DFT results

LAK on r2SCAN geometries run on low-density amorphous structure of InGaZnO₄ at 4.75 grams per cubic centimetre, O atom (bonded to 1 In, 1 Ga and 2 Zn; 3.29 Å from the defect) at an O vacancy holding one H (charge +1; as H on metal; the missing O was bonded to 1 In, 2 Ga and 1 Zn; nearest metals Ga at 1.9 Å, Ga at 2.2 Å, In at 2.3 Å, Zn at 2.5 Å and Ga at 3.0 Å) (remark: such values missed their lab check; a learned potential made the glass) finished: ¹⁷O quadrupolar coupling constant C_Q = 2.18 MHz